hexagonal BaCoSiO4 in P6_3, #173 / r²SCAN+U shifted to the HSE06 gap / long-wavelength index of refraction: 1.74 / ε∞: 3.02 / 589 nm refractive index: 1.76 / double refraction at long wavelengths: 0.012 / birefringence at a wavelength of 589 nm: 0.012 / Abbe's number: 45
hexagonal Zr5Pb3Si in P6_3/mcm, #193 / r2SCAN / Zr 4d partial density of states at the Fermi level per eV per Zr atom: 0.88 / Pb 6s partial density of states at the Fermi level per eV per Pb atom: 0.010 / Pb 6p partial density of states at the Fermi level per eV per Pb atom: 0.12 / Si 3p partial density of states at the Fermi level per eV per Si atom: 0.20
orthorhombic Ti2Pd2Pt in Cmcm, #63 / r2SCAN / optical dielectric constant (real part, 633 nm): 13 / dielectric loss factor ε″ at 633 nm wavelength: 20
monoclinic GaSnIrS2 in Cm, #8 / r2SCAN / closest Ga–S contact distance: 2.34 angstrom / closest Ga–Ir contact distance: 2.40 angstrom / closest Ir–S contact distance: 2.45 angstrom / closest Sn–S contact distance: 2.52 angstrom
triclinic InPSeS3 in P1, #1 / r²SCAN+rVV10 / C45: 0.7 GPa / C46: 1.8 GPa / C56: 0.5 GPa
Ba2As2TeO9 in P-1 / HSE06 / calculated band-gap energy: 5.14 eV
orthorhombic SrRh2O4 in Pnma, #62 / r²SCAN shifted to the HSE06 gap / long-wavelength index of refraction: 2.56 / ε∞: 6.58 / 589 nm refractive index: 2.74 / double refraction at long wavelengths: 0.077 / birefringence at a wavelength of 589 nm: 0.068 / photon energy at which the direct absorption coefficient reaches 1 μm⁻¹: 2.88 eV
rhombohedral Ba2NBr in R3m, #160 / r²SCAN+rVV10 / DOS effective mass md* of the conduction band: 1.6 m0 / CB effective density of states at room temperature: 5.1e+19 cm⁻³ / gap to the next-higher conduction band: 1.77 eV / hole effective mass mh*: 5.9 m0 / mdh*: 19 m0 / VB effective density of states at room temperature: 2.1e+21 cm⁻³
C2H8Ag2ClN5O3S2 in P-1 / r²SCAN+rVV10 / Bader volume averaged over Cl sites: 28.4 Å³
tetragonal Th2Pt4BeSi3 in P-4m2, #115 / r2SCAN / Th 6d orbital occupancy per atom: 2.8 / thorium 6d band centre (filled states only, Fermi level at zero): -2.96 eV / Th 5f orbital occupancy per atom: 0.5 / thorium 5f band centre (filled states only, Fermi level at zero): -2.29 eV / Pt 5d orbital occupancy per atom: 8.9 / platinum 5d band centre (filled states only, Fermi level at zero): -4.29 eV
Sc3ZrMn8 in P1 / r2SCAN / plasma energy: 1.88 eV / vF,rms: 1.68 ×10⁵ m/s / interconnect figure of merit ρλ: 25.3 ×10⁻¹⁶ Ω m² / minimum plasma energy ħω_p: 1.47 eV / largest principal value of ωp: 2.24 eV / resistivity × MFP along the best axis: 18.8 ×10⁻¹⁶ Ω m²
cubic YZrRhCu in F-43m, #216 / r2SCAN / position of the reflectivity dip: 450 nm / reflectance at the dip: 34 %
Zr5Pd in P4/mmm / r2SCAN / optical dielectric constant (real part, 633 nm): -7.7 / dielectric loss factor ε″ at 633 nm wavelength: 22
tetragonal MgCo2Al in P4/mmm, #123 / r2SCAN / average partial charge on magnesium by Bader partitioning: 1.56 e / average partial charge on cobalt by Bader partitioning: -1.65 e / average partial charge on aluminum by Bader partitioning: 1.75 e
trigonal K3NaCu2H6 in P-3m1, #164 / r2SCAN / effective mass of electrons: 0.99 m0
Rb2WCl2F4 in C2/m / r²SCAN+U / maximum spin moment within an atomic sphere: 0.90 Bohr magnetons